With transition-state theory on r2SCAN+rVV10, we obtain for the reaction N-H* + HfCl4 → N-HfCl3* + HCl at a full inhibitor layer of butyltrihydroxysilane (bound by Si(nBu)(OH)3 + NH2* → SiC4H11O3* + NH3; 3.4 per nm²), less one molecule per cell, on amorphous Si3N4 film surface with NH2 and NH site densities of 4.3 and 4.3 nm⁻², respectively (1.16 nm² cell, gas at 10 Pa) (remark: not checked against measurements; an unconfirmed saddle; its edge-sharing tetrahedra may be unusually reactive; one patch of a glass that a learned potential made; the reference layer relaxed to a lower form; the separated products may be too high; the slab has a lower form; with estimated vibrations) a log10 of the net rate per site in s⁻¹ at 150 °C, ignoring competing reactions of -10.7, a log10 of the net rate per site in s⁻¹ at 250 °C, ignoring competing reactions of -5.5 and a log10 of the net rate per site in s⁻¹ at 350 °C, ignoring competing reactions of -2.7.
Calculations on gaseous Co(tmeda) (name: (tetramethylethylenediamine)cobalt) with ωB97M-V without VV10//ωB97X-D3(BJ) (remark: a ground state's spin is unsure) yield a dipole moment μ of 6.33 D.